{"compound": "MnFe3PtPd", "space_group": "Pmm2, no. 25", "system": "(110) facet, 4.3-Å-thick slab", "method": "vdW-DF", "electron work function [eV]": 4.45}
{"compound": "WRh8", "space_group": "I4/mmm, no. 139", "system": "(100) facet, 8.1-Å-thick slab", "method": "r²SCAN+D3(BJ)", "electron work function [eV]": 4.35}
{"compound": "La2Fe3", "space_group": "P-3m1, no. 164", "system": "(10-10) facet, 3.5-Å-thick slab", "method": "r²SCAN", "electron work function [eV]": 3.31}
{"compound": "Rb2AgNbSe4", "space_group": "Fddd, no. 70", "system": "(100) facet, 7.5-Å-thick slab", "method": "r²SCAN", "electron work function [eV]": 3.84}
{"compound": "ScCuIn", "space_group": "P63/mmc, no. 194", "system": "(11-20) facet, 6.7-Å-thick slab", "method": "HSE", "electron work function [eV]": 4.31}
{"compound": "TiNi2Ga", "space_group": "P4/mmm, no. 123", "system": "(110) facet, 6.4-Å-thick slab", "method": "optPBE-vdW", "electron work function [eV]": 4.52}
{"compound": "Ti2GaGe3", "space_group": "Amm2, no. 38", "system": "(010) facet, 10.9-Å-thick slab", "method": "r²SCAN", "electron work function [eV]": 4.63}
{"compound": "RuInI6", "space_group": "C2", "system": "sheet, 2 layers", "method": "BEEF-vdW", "electron work function [eV]": 5.81}
{"compound": "Ge2AlTaO6", "system": "Cu substituting for Ge (Cu_Ge) in a sheet, 1 in every 6 substituted", "method": "r²SCAN", "remark": "doubtful", "electron work function [eV]": 6.15}
{"compound": "Fe7Co2", "space_group": "P-3m1, no. 164", "system": "(10-10) facet, 13.7-Å-thick slab", "method": "HSE", "electron work function [eV]": 4.20}
{"compound": "Ru2CoAl3", "space_group": "P4/mmm, no. 123", "system": "(101) facet, 11.1-Å-thick slab", "method": "HSE", "remark": "doubtful: the cells may be in different spin or electronic states, so their differences needn't come from the stated change", "electron work function [eV]": 4.06}
{"compound": "ordered Hf0.5Ti0.5Ag", "space_group": "P4mm, no. 99", "system": "(110) facet, 9.4-Å-thick slab", "method": "r²SCAN+SOC", "electron work function [eV]": 4.32}
{"compound": "CaMgAu2", "space_group": "R-3m, no. 166", "system": "(11-20) facet, 7.0-Å-thick slab", "method": "GGA-PBEsol", "electron work function [eV]": 3.18}
{"compound": "Ba4SrZn5", "space_group": "P4/mmm", "system": "(101) surface, 11.6 Å film", "method": "MS1", "electron work function [eV]": 2.75}
{"compound": "Ta4Nb5", "space_group": "P-3m1, no. 164", "system": "(10-10) facet, 12.0-Å-thick slab", "method": "r²SCAN+SOC", "electron work function [eV]": 3.83}
{"compound": "Zr8N3O2", "space_group": "C2/m, no. 12", "system": "(110) facet, 5.5-Å-thick slab", "method": "r²SCAN+D3(BJ)-ATM", "electron work function [eV]": 3.19}
{"compound": "CuI2Br", "space_group": "P21/m, no. 11", "system": "(010) facet, 11.9-Å-thick slab", "method": "v2-sregTM", "remark": "doubtful: a missing or small moment may come from starting with too little spin, or none", "electron work function [eV]": 6.51}
{"compound": "Y5Bi4S", "space_group": "I4/m, no. 87", "system": "(001) facet, 9.2-Å-thick slab", "method": "MVS", "electron work function [eV]": 3.43}
{"compound": "HfAuN", "system": "(010) thin film, approximately 10 Å thick, indexed in the unit cell of the ordered structure", "method": "HISS", "electron work function [eV]": 3.94}
{"compound": "NbPtGe", "space_group": "Pnma, no. 62", "system": "(010) facet, 9.8-Å-thick slab", "method": "HSE", "electron work function [eV]": 4.53}
{"compound": "Ta4Co5", "space_group": "I4/mmm, no. 139", "system": "(100) facet, 4.0-Å-thick slab", "method": "GGA-PBEsol", "electron work function [eV]": 3.99}
{"compound": "NbWMo3", "space_group": "I4mm, no. 107", "system": "(110) facet, 4.5-Å-thick slab", "method": "r²SCAN", "electron work function [eV]": 4.44}
{"compound": "ordered In0.5Al0.5As0.5Sb0.5", "space_group": "Pmmn, no. 59", "system": "(100) facet, 22.5-Å-thick slab", "method": "HISS", "electron work function [eV]": 4.28}
{"compound": "LaCoAl", "space_group": "Pbcm, no. 57", "system": "(100) facet, 5.6-Å-thick slab", "method": "HSE", "electron work function [eV]": 2.17}
{"compound": "CuAu5Sn4", "system": "(110) thin film, slab thickness of about 12 Å", "method": "r²SCAN", "electron work function [eV]": 4.36}
{"compound": "BaPdGe2", "space_group": "R-3m", "system": "(10-10) surface, 12.4 Å film", "method": "LDA", "electron work function [eV]": 3.34}
{"compound": "Co3PtNi2", "system": "(100) thin film, slab thickness of about 11 Å, indexed in the ordered cell, Ni atoms nearest the surface replaced with Cu", "method": "HISS", "remark": "doubtful: the cells may be in different spin or electronic states, so their differences needn't come from the stated change", "electron work function [eV]": 4.04}
{"compound": "TiTa8", "space_group": "I4/mmm", "system": "(100) surface, 14.7 Å film", "method": "GGA-PBEsol", "electron work function [eV]": 3.90}
{"compound": "TmAgSe2", "space_group": "P212121, no. 19", "system": "(001) facet, 6.8-Å-thick slab", "method": "GGA-PBEsol", "electron work function [eV]": 5.84}
{"compound": "Au2SnBi", "space_group": "Pmmn", "system": "(100) surface, 8.8 Å film", "method": "vdW-DF3-opt1", "electron work function [eV]": 4.51}
{"compound": "OsO2Cl2", "system": "I substituting for Cl (I_Cl) in a sheet, 1 in every 8 substituted", "method": "HSE", "remark": "doubtful: this k-mesh is coarse for a metal", "electron work function [eV]": 7.27}
{"compound": "Ru2CuAl3", "space_group": "Cmmm, no. 65", "system": "(010) facet, 18.7-Å-thick slab", "method": "vdW-DF-cx", "electron work function [eV]": 4.69}